Task: estimate the PET-OMat-S (machine-learned potential) result for MgSc5Se6 (space group No. 12) (remark: without LO-TO splitting).
Answer: ω_max(Γ) 239 cm-1

Task: estimate the DFT-r2SCAN result for a neutral titanium antisite on the molybdenum site (next to 6 Mo and 2 Ti) in TiMo8 (space group No. 139) (27-site supercell).
Answer: mean outward displacement of first-shell atoms from the defect site 0.021 Å and maximum change in position of a host atom 0.030 Å